First-principles data

1. the gas-phase dissociation Zr(NHMe)(OMe)3⁺ → Zr(NHMe)(OMe)2 + OCH3⁺ (rearranged): ωB97M-V//ωB97X-D3(BJ) (remark: not checked against measurements) dissociation energy at 0 K 4.47 eV
2. BHCl2/Rh(111): RPBE//rev-vdW-DF2 (remark: the same calculation in rev-vdW-DF2 missed its lab check on binding energies) harmonic free energy of adsorption at 10 Pa (200 °C) 0.56 eV, harmonic free energy of adsorption at 10 Pa (300 °C) 0.82 eV, harmonic free energy of adsorption at 10 Pa (400 °C) 1.07 eV
3. one H substituting for O in amorphous In-Ga-Zn oxide (In:Ga:Zn = 3:1:1), mean over sites: HSE06 (relaxed in HSE06) (remark: a learned potential made the glass; not checked against measurements; leaves out levels buried in the valence band, so may be too shallow; some of its traps are shallow in r2SCAN, and may ionise in a larger cell) filled Kohn-Sham defect level relative to the conduction band minimum (charge -1) -0.76 eV
4. HfO2:Sn (polar orthorhombic, Pca2_1) with Sn on 6.25% of cation sites and 1.56% of O sites vacant, the vacancies uncompensated, stress-free, one quasi-random Hf30Sn2O63 cell, single domain, axis 1 the long one and 3 along the polarization as counted from fluorite: DFT (LDA) (remark: not checked against measurements) piezoelectric constant d33 -2.3 pm/V, piezoelectric constant d31 -2.2 pm/V, piezoelectric constant d32 -2.2 pm/V, piezoelectric constant d15 -2.2 pm/V, piezoelectric constant d24 7.4 pm/V, piezoelectric constant d33,f of a clamped film (along c) -3.73 pm/V
5. gas-phase dissociation PH2(vinyl) → PH2 + C2H3: r2SCAN-D4//ωB97X-D3(BJ) (remark: not checked against measurements) bond dissociation energy at 0 K 3.16 eV
6. InGaZnO4 in the R3m structure with 11.1% W occupancy of the Zn positions (dopant density 1.4×10²¹ cm⁻³), crystal with Ga and Zn in separate layers, periodic array of neutral dopants, at the undoped r2SCAN lattice, site symmetry m, no spin-orbit coupling: DFT (r2SCAN) (remark: not checked against measurements) magnetic moment per dopant 2.05 μB, magnetic moment on W 1.49 μB, magnetic moment on W's neighbors 0.13 μB
7. gaseous Ti(vinyl)(OMe)3⁺, doublet, cation of: trimethoxo(vinyl)titanium: ωB97X-D3(BJ) Hirshfeld charge on the Ti atom 0.69 e, Hirshfeld charge on the vinyl ligand 0.41 e, Hirshfeld charge on each methoxo ligand -0.03 e, Hirshfeld spin population on the Ti atom 0.06, Hirshfeld spin population on the vinyl ligand 0.89, Hirshfeld spin population on each methoxo ligand 0.01
8. In-Ga-Zn oxide (amorphous, 2:1:2 metal atomic ratio), O atom (bonded to 2 In and 1 Ga at 1.86 to 2.08 Å), defect-free, quenched sample 2: LAK on r2SCAN geometries (remark: such values missed their lab check; a learned potential made the glass) quadrupole coupling C_Q of ¹⁷O 5.58 MHz
9. gaseous Hf(NEt2)2, name: bis(diethylamido)hafnium: PBE0-D3(BJ)//ωB97X-D3(BJ) (remark: not checked against measurements) vertical ionization energy 5.72 eV, adiabatic ionization energy (the cation is rearranged) 4.95 eV
10. LiIr3 (space group Imm2), r2SCAN structure, axes a < c < b: LAK + Boltzmann transport with a constant mean free path (remark: the same calculation in r2SCAN missed its lab check) ordinary weak-field Hall coefficient at 295 K (negative if electron-like) (field along a) 1.71 ×10⁻¹⁰ m³/C, ordinary weak-field Hall coefficient at 295 K (negative if electron-like) (field along b) 0.556 ×10⁻¹⁰ m³/C, ordinary weak-field Hall coefficient at 295 K (negative if electron-like) (field along c) 2.04 ×10⁻¹⁰ m³/C, ordinary weak-field Hall coefficient at 295 K (negative if electron-like) (averaged over directions) 1.44 ×10⁻¹⁰ m³/C
11. amorphous SiO2 with 4.1 OH per nm², etch step (*O)2Si(OH)2 + H3PO4(g) → (*O)Si(OH)2(OPO(OH)2) + *OH (H3PO4 breaking the Si-O back bond; once the site has reacted with 1 H2O), at the Si that starts bonded to O at 1.61, O at 1.63, O at 1.63 and O at 1.63 Å, whose 1.63 Å bond breaks, 1.45 nm² cell: transition-state theory on HSE06-D3(BJ)//r2SCAN+rVV10 (remark: r2SCAN+rVV10 missed its lab check on barriers; a higher saddle may lie on the way; one patch of a glass that a learned potential made; one site of one small amorphous model; the surface is metastable, as it has a lower form) log10 of the rate of crossing the barrier in s⁻¹ (from the gas at 1 Torr, per free site, 600 °C) 0.4, log10 of the rate constant of crossing the barrier in s⁻¹ (from the adsorbed state, 25 °C) -7.4, log10 of the rate constant of crossing the barrier in s⁻¹ (from the adsorbed state, 250 °C) 1.1, log10 of the rate constant of crossing the barrier in s⁻¹ (from the adsorbed state, 600 °C) 5.6
12. reaction Ir(acac)3(g) + 24 H2O(g) → Ir(s) + 15 CO2(g) + 69/2 H2(g), acac: acetylacetonate: r2SCAN+rVV10//rev-vdW-DF2 (remark: this method missed its lab check, putting depositions too far uphill) electronic reaction energy 15.55 eV, reaction free energy with each gas at 1 bar (200 °C) -3.97 eV, reaction free energy with each gas at 1 bar (300 °C) -6.71 eV, reaction free energy with each gas at 1 bar (400 °C) -9.55 eV
13. the gas-phase reaction Zr(NHtBu)(OMe)3 → Zr(OMe)3 + NHtBu: CCSD(T)//PBE0-D3(BJ) (remark: not checked against measurements) bond dissociation enthalpy at 298 K 390.0 kJ/mol
14. gaseous GaCl2(AsH3), name: (arsine)dichlorogallium: ωB97X-D3(BJ) Hirshfeld charge on the Ga atom 0.25 e, Hirshfeld charge on each Cl atom -0.27 e, Hirshfeld charge on the arsine ligand 0.28 e, Hirshfeld spin population on the Ga atom 0.68, Hirshfeld spin population on each Cl atom 0.11, Hirshfeld spin population on the arsine ligand 0.10
15. corundum-type Ga2O3, C incorporated on the O sublattice: r2SCAN with HSE06 band edges (remark: an unsure finite-size correction; the host's gap may be too narrow) transition level above valence band (+4/+2) 2.58 eV, transition level below conduction band (+4/+2) 2.06 eV
16. N interstitial in a stack of monoclinic ZrO2(010) between two TiN(001) electrodes, 2.0 Å from the electrode's outer plane at interface 1, 9.2×10¹³ per cm²: DFT (r2SCAN) (remark: one site in one model; the defect moves or rebonds away from this site; not checked against measurements) formation energy at the electrode's Fermi level (against N2 molecules) -2.69 eV
17. CO2(ads) → CO(ads) + O(ads) on Si-terminated RhSi(011) (MnP type, axes b < a < c): optB88-vdW//rev-vdW-DF2 (remark: the same calculation in rev-vdW-DF2 missed its lab check) activation barrier from the adsorbed reactant 0.56 eV, energy of the transition state relative to the gas-phase reactant -0.21 eV
18. Mg at the (114)[1-10] Σ9 STGB of bcc Mo, substituting for Mo, 1.19 solute atoms per nm²: PBEsol + Landauer transport (remark: the same calculation in r2SCAN missed its lab check on pure metals' clean boundaries; may not be converged) specific resistance added to the clean boundary's 0.013 fΩ m², specific resistance 0.852 fΩ m², mean electron reflection probability 52.0 %, Landauer conductance per area 0.6097 ×10¹⁵ S/m²
19. gas-phase dissociation GeF4(py) → GeF3(py) + F, py: pyridine: ωB97M-V//ωB97X-D3(BJ) (remark: not checked against measurements) bond dissociation energy at 0 K 5.33 eV
20. polar orthorhombic (Pca21) Hf0.5Zr0.5O2 with Ti on 6.25% of the cation sites, (111) film at -1% biaxial strain, one quasi-random Hf15Zr15Ti2O64 cell, lowest unconstrained path found for polarization reversal in 32 formula units: DFT (r2SCAN) (remark: not checked against measurements) switching barrier 38.0 meV per formula unit
21. Hf2Ge (space group I4/mcm), r2SCAN structure: r2SCAN + Boltzmann transport with a constant mean free path (remark: not checked against measurements) transverse orbital magnetoresistance Δρ/ρ (averaged over three axes, with field times mean free path at 100 T nm) 2.9 %, transverse orbital magnetoresistance Δρ/ρ (averaged over three axes, with field times mean free path at 1000 T nm) 64 %, longitudinal orbital magnetoresistance Δρ/ρ (averaged over three axes, with field times mean free path at 100 T nm) 1.1 %, longitudinal orbital magnetoresistance Δρ/ρ (averaged over three axes, with field times mean free path at 1000 T nm) 15 %
22. 4-atom Ni cluster on the bare m-HfO2(-111) surface, lowest form found, unreacted with the surface: rev-vdW-DF2 (remark: the same calculation in r2SCAN+rVV10 missed its lab check) energy per atom relative to the bulk metal 1.58 eV, energy to split into adsorbed clusters of 2 and 2 atoms 1.79 eV
23. gaseous AsCl2(OtBu), name: (tert-butoxy)dichloroarsine: binary-encounter-Bethe (BEB) theory on Hartree-Fock orbitals with an ωB97M-V threshold (remark: not checked against measurements) total electron-impact ionization cross section at 100 eV 20.1 Å², total electron-impact ionization cross section at 200 eV 16.0 Å², total electron-impact ionization cross section at 500 eV 9.34 Å², total electron-impact ionization cross section at 1000 eV 5.65 Å²
24. gas-phase dissociative ionization e⁻ + TiEt → Ti + C2H5⁺ + 2 e⁻: PBE0-D3(BJ)//ωB97X-D3(BJ) (remark: not checked against measurements; a ground state's spin is unsure) thermochemical threshold energy at 0 K 10.37 eV
25. a shorted capacitor of polar (Pca21) Hf0.5Zr0.5O2 (001) between Mo(110) electrodes, 6 cation planes thick, ordered alloy, bcc Mo strained to fit the film, abrupt single-domain model, polarization counted from cubic fluorite: r2SCAN+rVV10 (remark: not checked against measurements; the film is so thin that its interfaces distort its middle) out-of-plane electric field in the film (negative if it opposes the polarization) -1.2 MV/cm
26. gas-phase ion-pair formation e⁻ + SiH2MeCl → SiH2Cl⁺ + CH3⁻ + e⁻: r2SCAN-D4//ωB97X-D3(BJ) (remark: not checked against measurements) thermochemical threshold energy at 0 K 11.74 eV
27. gas-phase dissociative ionization e⁻ + SiMe3Cl → SiMe3 + Cl⁺ + 2 e⁻: ωB97M-V//ωB97X-D3(BJ) (remark: not checked against measurements) thermochemical threshold energy at 0 K 18.14 eV
28. isolated neutral Cu–Br diatomic system, lowest electronic state found, classical scattering by the repulsive part of the potential, by centre-of-mass energy: scalar-relativistic ωB97M-V (remark: not checked against measurements) momentum-transfer cross section (at 100 eV) 3.64 Å², momentum-transfer cross section (at 300 eV) 2.34 Å², momentum-transfer cross section (at 1000 eV) 1.32 Å², momentum-transfer cross section (at 3000 eV) 0.678 Å²
29. otherwise H-passivated Si(001)-2×1 surface, reaction Cl* + H* → HCl(g) (recombinative desorption) with one atom from each of two neighbouring top atoms that aren't dimerised (GeH-Cl and GeH-H), 2.36 nm² cell: r2SCAN+rVV10 (remark: not checked against measurements; the surface rearranged as it relaxed) reaction energy (to the separated products) 0.45 eV, reaction energy (to the adsorbed products, before desorption) 0.32 eV, desorption energy of the gaseous product 0.13 eV
30. α-AlF3(01-12) at its fivefold site, reaction AlBr2* + F* + SiBr4(g) → AlBr3* + SiFBr3(g) at a top Al atom (originally bonded to 5 F), 1.92 nm² cell: ωB97M-V//r2SCAN+rVV10 (remark: not checked against measurements; a state may be metastable) reaction energy of the ligand's uptake 1.29 eV
31. bare TiC(100) versus amorphous HfO2 with 6.7 OH per nm², initial uptake of MoO2Cl2 with no inhibitor, precursor at 10 Pa: transition-state theory on r2SCAN+rVV10 (no better than guessing on published processes) (remark: this method missed its lab check on sticking probabilities; first steps on ideal surfaces, not a film's selectivity; one patch of a glass that a learned potential made; this approach missed its lab check on selectivity; uptake on TiC(100) may be too high) log10 of the uptake rate on TiC(100) over that on HfO2 (250 °C) 0.0, log10 of the uptake rate on TiC(100) over that on HfO2 (400 °C) 0.0, log10 of the uptake rate on TiC(100) over that on HfO2 (550 °C) 0.0
32. α-Al2O3 (space group R-3c), Li on Al's site: DD-RSH-CAM distance from the Li atom to its nearest neighbour, O (charge +2) 1.73 Å, displacement of the Li atom from the lattice site (charge +2) 0.45 Å, distance from the Li atom to its nearest neighbour, O (charge +1) 1.90 Å, displacement of the Li atom from the lattice site (charge +1) 0.18 Å, distance from the Li atom to its nearest neighbour, O (charge 0) 1.91 Å, displacement of the Li atom from the lattice site (charge 0) 0.18 Å